A (10$\bar{1}$0) slab of TiNb$_{2}$Mo$_{4}$Al (#166) (5.2 Å thick) was studied in DFT-HSE06, where its average DOS within approximately ±0.2 eV of the Fermi level equals 0.683 states/eV per atom.
Within r2SCAN+SOC, the (11-20) surface of WMoGe2 (P-6m2) (7.9 Å film) is found to have an average DOS within approximately ±0.2 eV of the Fermi level of 0.266 states/eV per atom.
Within optB86b-vdW, a nanosheet of HfZrNbS$_{6}$ (#149) (4-layer-thick film) is found to have an average DOS within approximately ±0.2 eV of the Fermi level of 0.492 states/eV per atom.
Fr$_{3}$As (#194) was studied in DFT-HSE06, where its average DOS within approximately ±0.2 eV of the Fermi level equals 0.486 states/eV per atom.
The (001) surface of Rh5CuAl6 (Immm) (6.4 Å film) was studied in DFT-PBEsol (remark: doubtful), where its average DOS within approximately ±0.2 eV of the Fermi level equals 0.331 states/eV per atom.
Within DFT-r2SCAN, a (100) slab of CaPt$_{2}$GeSi (#129) (6.4 Å thick) is found to have an average DOS within approximately ±0.2 eV of the Fermi level of 0.545 states/eV per atom.
A (11$\bar{2}$0) slab of LaYS$_{2}$ (#166) (7.9 Å thick) was studied in MS-PBEl, where its average DOS within approximately ±0.2 eV of the Fermi level equals 0.560 states/eV per atom.
Within DFT-PBEsol, a (010) slab of Sc$_{2}$HfNiCu$_{2}$Al$_{3}$ (#38) (17.9 Å thick) is found to have an average DOS within approximately ±0.2 eV of the Fermi level of 0.611 states/eV per atom.
A (0001) slab of Rh$_{2}$In$_{3}$ (#164) (5.5 Å thick) was studied in r2SCAN+SOC, where its average DOS within approximately ±0.2 eV of the Fermi level equals 0.455 states/eV per atom.
Hf$_{3}$Pt$_{2}$PdZnIn$_{2}$ (#38) was studied in HSE03, where its average DOS within approximately ±0.2 eV of the Fermi level equals 0.232 states/eV per atom.
LaYAgZn (F-43m) was studied in DFT-PBEsol, where its average DOS within approximately ±0.2 eV of the Fermi level equals 1.108 states/eV per atom, its average band velocity magnitude at E$_{F}$ equals 2.944 10⁵ m/s, its Hill-averaged shear modulus G$_{H}$ equals 23.30 GPa, its modulus of elasticity (Hill average) equals 62.13 GPa, its elastic stiffness constant C$_{11}$ equals 81.18 GPa and its elastic stiffness constant C$_{12}$ equals 52.71 GPa.
Within HSE12s, a (010) slab of Sc$_{3}$CoCu$_{2}$ (#65) (13.4 Å thick) is found to have an average DOS within approximately ±0.2 eV of the Fermi level of 0.583 states/eV per atom and a spin polarization around the Fermi energy of -1.89 %.
HfTa$_{4}$Nb$_{5}$ (#123) was studied in DFT-PBEsol, where its average DOS within approximately ±0.2 eV of the Fermi level equals 1.473 states/eV per atom.
Within DFT-HSE06, ordered In$_{0.75}$Ga$_{0.25}$P$_{0.25}$Sb$_{0.75}$ (#160) is found to have an average DOS within approximately ±0.2 eV of the Fermi level of 0.022 states/eV per atom.
Within GAM, the (11-20) surface of LaZnAsN (P63mc) (6.0 Å film) is found to have an average DOS within approximately ±0.2 eV of the Fermi level of 1.005 states/eV per atom.
Within optB86b-vdW, a (10$\bar{1}$0) slab of InTeS$_{2}$ (#166) (4.4 Å thick) (remark: doubtful) is found to have an average DOS within approximately ±0.2 eV of the Fermi level of 0.414 states/eV per atom.
Within vdW-DF-C09, a (10-10) film of Sc3RuPt2 (about 12 Å thick ({211} on the underlying cubic axes), with Ir for the outermost Pt) (remark: doubtful) is found to have an average DOS within approximately ±0.2 eV of the Fermi level of 0.603 states/eV per atom.
Within DFT-PBEsol, a (11$\bar{2}$0) slab of TaCoNiSi$_{3}$ (#160) (7.7 Å thick) is found to have an average DOS within approximately ±0.2 eV of the Fermi level of 0.420 states/eV per atom.
Within r2SCAN+rVV10, the (100) surface of LaIr2Ga2 (P4/nmm) (8.5 Å film) is found to have an average DOS within approximately ±0.2 eV of the Fermi level of 0.491 states/eV per atom.
Sc2RhGeSi (C2/m) was studied in vdW-DF3-opt1, where its average DOS within approximately ±0.2 eV of the Fermi level equals 0.563 states/eV per atom.
Within DFT-HSE06, a (110) slab of Ru$_{4}$FeAl$_{5}$ (#123) (4.2 Å thick) is found to have an average DOS within approximately ±0.2 eV of the Fermi level of 0.417 states/eV per atom, a spin polarization around the Fermi energy of -1.32 % and a maximum site-projected spin moment of 2.864 μB.
A (110) slab of Mg$_{4}$GaSn$_{5}$ (#123) (9.4 Å thick) was studied in DFT-r2SCAN (remark: doubtful), where its average DOS within approximately ±0.2 eV of the Fermi level equals 0.319 states/eV per atom.
The (11-20) surface of YScAu2Ga2 (P-3m1) (4.4 Å film) was studied in DFT-PBEsol, where its average DOS within approximately ±0.2 eV of the Fermi level equals 0.995 states/eV per atom.
A (010) slab of Mg$_{2}$Y$_{3}$Au$_{3}$Zn (#38) (13.0 Å thick) was studied in BEEF-vdW, where its average DOS within approximately ±0.2 eV of the Fermi level equals 0.852 states/eV per atom.
The (10-10) surface of Sc2FeCo3 (P63/mmc) (8.4 Å film) was studied in DFT-r2SCAN, where its average DOS within approximately ±0.2 eV of the Fermi level equals 0.775 states/eV per atom, its spin polarization around the Fermi energy equals -32.47 % and its maximum site-projected spin moment equals 2.768 μB.
FeCoGa (#107) was studied in DFT-PBEsol, where its average DOS within approximately ±0.2 eV of the Fermi level equals 0.716 states/eV per atom, its average band velocity magnitude at E$_{F}$ equals 3.321 10⁵ m/s, its spin polarization around the Fermi energy equals -40.03 %, its Hill-averaged shear modulus G$_{H}$ equals 60.75 GPa, its modulus of elasticity (Hill average) equals 162.9 GPa and its elastic stiffness constant C$_{11}$ equals 193.3 GPa.
A (001) slab of Ta$_{6}$W$_{5}$Ru (#71) (13.6 Å thick) was studied in N12, where its average DOS within approximately ±0.2 eV of the Fermi level equals 0.694 states/eV per atom.
TaMnCo$_{2}$ (#225) was studied in vdW-DF-C09, where its average DOS within approximately ±0.2 eV of the Fermi level equals 0.709 states/eV per atom, its average band velocity magnitude at E$_{F}$ equals 2.997 10⁵ m/s, its spin polarization around the Fermi energy equals 41.29 % and its maximum site-projected spin moment equals 3.248 μB.
Within SG4, a (10$\bar{1}$0) surface slab of Ti$_{6}$SnSb$_{2}$ (~12 Å thick, indexed on the ordered crystal's axes, outermost Ti replaced by Ta) is found to have an average DOS within approximately ±0.2 eV of the Fermi level of 0.906 states/eV per atom.
Within MS1, a (001) film of Ti3In (about 10 Å thick ({10-10} on the underlying hexagonal axes), with Ga for the outermost In) is found to have an average DOS within approximately ±0.2 eV of the Fermi level of 1.036 states/eV per atom.
Within vdW-DF, a (11$\bar{2}$0) slab of Ba$_{2}$CuZn (#160) (6.7 Å thick) (remark: doubtful) is found to have an average DOS within approximately ±0.2 eV of the Fermi level of 0.824 states/eV per atom.
A (001) surface slab of VMo$_{11}$ (~13 Å thick ({110} of the parent cubic lattice), outermost Mo replaced by W) was studied in DFT-r2SCAN (remark: doubtful), where its average DOS within approximately ±0.2 eV of the Fermi level equals 0.664 states/eV per atom.